Simulation summary

scalar-relativistic LDA run on an isolated pair of neutral Br and W atoms, lowest electronic state found, relative to the separate atoms (remark: not checked against measurements; lacks spin-orbit coupling, which matters here) finished: interaction energy (1.1 Å apart) = 128.8 eV, interaction energy (1.2 Å apart) = 82.66 eV, interaction energy (1.3 Å apart) = 51.94 eV, interaction energy (1.4 Å apart) = 32.12 eV, interaction energy (1.5 Å apart) = 19.21 eV, interaction energy (1.6 Å apart) = 10.54 eV
scalar-relativistic Hartree-Fock run on isolated neutral V–Te atom pair, pair energy minus the sum of the isolated-atom energies, lowest state found (remark: not checked against measurements) finished: interaction energy (1.3 Å apart) = 53.53 eV, interaction energy (1.4 Å apart) = 36.51 eV, interaction energy (1.5 Å apart) = 24.96 eV, interaction energy (1.6 Å apart) = 17.19 eV, interaction energy (1.8 Å apart) = 7.248 eV, interaction energy (2 Å apart) = 2.373 eV
scalar-relativistic PBE0 run on an isolated pair of neutral Fe and Cu atoms, lowest electronic state found, relative to the separate atoms (remark: not checked against measurements) finished: interaction energy (2 Å apart) = -0.629 eV
scalar-relativistic ωB97M-V run on an isolated pair of neutral Mo and Rh atoms, lowest electronic state found, relative to the separate atoms (remark: not checked against measurements) finished: interaction energy (0.7 Å apart) = 916.4 eV, interaction energy (0.8 Å apart) = 534.8 eV, interaction energy (0.9 Å apart) = 311.8 eV, interaction energy (1 Å apart) = 184.9 eV, interaction energy (1.1 Å apart) = 110.6 eV, interaction energy (1.2 Å apart) = 65.72 eV
scalar-relativistic PBE0 run on an isolated pair of neutral Zn and Hf atoms, lowest electronic state found, relative to the separate atoms (remark: not checked against measurements) finished: interaction energy (0.35 Å apart) = 7639.5 eV, interaction energy (0.4 Å apart) = 5135.9 eV, interaction energy (0.45 Å apart) = 3581.5 eV, interaction energy (0.5 Å apart) = 2566.8 eV, interaction energy (0.6 Å apart) = 1374.5 eV, interaction energy (0.7 Å apart) = 746.8 eV
scalar-relativistic CCSD(T) run on isolated neutral Ca–Co atom pair, pair energy minus the sum of the isolated-atom energies, lowest state found (remark: not checked against measurements) finished: interaction energy (0.2 Å apart) = 10133.9 eV, interaction energy (0.25 Å apart) = 6271.6 eV, interaction energy (0.3 Å apart) = 4025.6 eV, interaction energy (0.35 Å apart) = 2696.6 eV, interaction energy (0.4 Å apart) = 1887.9 eV, interaction energy (0.45 Å apart) = 1375.2 eV
scalar-relativistic Hartree-Fock run on isolated neutral Sr–Xe atom pair, pair energy minus the sum of the isolated-atom energies, lowest state found (remark: not checked against measurements) finished: interaction energy (2.4 Å apart) = 4.260 eV, interaction energy (2.6 Å apart) = 2.519 eV, interaction energy (2.8 Å apart) = 1.559 eV, interaction energy (3 Å apart) = 1.022 eV, interaction energy (3.25 Å apart) = 0.652 eV, interaction energy (3.5 Å apart) = 0.442 eV
scalar-relativistic MP2 run on isolated neutral Y–Ag atom pair, pair energy minus the sum of the isolated-atom energies, lowest state found (remark: not checked against measurements; less sure, as one determinant describes the pair poorly) finished: interaction energy (1.4 Å apart) = 34.06 eV
scalar-relativistic ωB97M-V run on isolated neutral K–Zr atom pair, pair energy minus the sum of the isolated-atom energies, lowest state found (remark: not checked against measurements) finished: interaction energy (1.2 Å apart) = 61.82 eV, interaction energy (1.3 Å apart) = 42.65 eV, interaction energy (1.4 Å apart) = 29.74 eV, interaction energy (1.5 Å apart) = 20.63 eV, interaction energy (1.6 Å apart) = 14.25 eV, interaction energy (1.8 Å apart) = 6.703 eV
scalar-relativistic CCSD(T) run on isolated neutral O–Se atom pair, pair energy minus the sum of the isolated-atom energies, lowest state found (remark: not checked against measurements) finished: interaction energy (0.45 Å apart) = 763.9 eV, interaction energy (0.5 Å apart) = 560.8 eV, interaction energy (0.6 Å apart) = 321.7 eV, interaction energy (0.7 Å apart) = 194.4 eV, interaction energy (0.8 Å apart) = 114.8 eV, interaction energy (0.9 Å apart) = 64.81 eV
scalar-relativistic CCSD(T) run on isolated neutral P–W atom pair, pair energy minus the sum of the isolated-atom energies, lowest state found (remark: not checked against measurements; lacks spin-orbit coupling, which matters here) finished: interaction energy (0.9 Å apart) = 193.7 eV, interaction energy (1 Å apart) = 121.6 eV, interaction energy (1.2 Å apart) = 49.08 eV, interaction energy (1.3 Å apart) = 30.63 eV, interaction energy (1.4 Å apart) = 18.56 eV, interaction energy (1.5 Å apart) = 9.977 eV
scalar-relativistic Hartree-Fock run on isolated neutral P–Lu atom pair, pair energy minus the sum of the isolated-atom energies, lowest state found (remark: not checked against measurements) finished: interaction energy (2 Å apart) = 0.615 eV, interaction energy (2.2 Å apart) = -0.683 eV
scalar-relativistic ωB97M-V run on isolated neutral Sb–Tl atom pair, pair energy minus the sum of the isolated-atom energies, lowest state found (remark: not checked against measurements; lacks spin-orbit coupling, which matters here) finished: interaction energy (1.2 Å apart) = 146.0 eV, interaction energy (1.3 Å apart) = 94.22 eV, interaction energy (1.4 Å apart) = 61.19 eV, interaction energy (1.5 Å apart) = 39.85 eV, interaction energy (1.6 Å apart) = 25.91 eV, interaction energy (1.8 Å apart) = 10.60 eV
scalar-relativistic LDA run on isolated neutral Ca–Zr atom pair, pair energy minus the sum of the isolated-atom energies, lowest state found (remark: not checked against measurements) finished: interaction energy (1.2 Å apart) = 54.12 eV, interaction energy (1.3 Å apart) = 35.51 eV, interaction energy (1.4 Å apart) = 23.10 eV, interaction energy (1.5 Å apart) = 14.75 eV, interaction energy (1.6 Å apart) = 9.152 eV, interaction energy (1.8 Å apart) = 2.922 eV
scalar-relativistic r²SCAN run on an isolated pair of neutral He and F atoms, lowest electronic state found, relative to the separate atoms (remark: not checked against measurements) finished: interaction energy (0.05 Å apart) = 3830.4 eV, interaction energy (0.07 Å apart) = 2469.2 eV, interaction energy (0.1 Å apart) = 1501.7 eV, interaction energy (0.125 Å apart) = 1073.4 eV, interaction energy (0.15 Å apart) = 798.6 eV, interaction energy (0.2 Å apart) = 473.2 eV
scalar-relativistic Hartree-Fock run on isolated neutral Li–Xe atom pair, pair energy minus the sum of the isolated-atom energies, lowest state found (remark: not checked against measurements) finished: interaction energy (0.1 Å apart) = 10761.2 eV, interaction energy (0.125 Å apart) = 7451.3 eV, interaction energy (0.15 Å apart) = 5455.8 eV, interaction energy (0.2 Å apart) = 3241.5 eV, interaction energy (0.25 Å apart) = 2060.2 eV, interaction energy (0.3 Å apart) = 1370.5 eV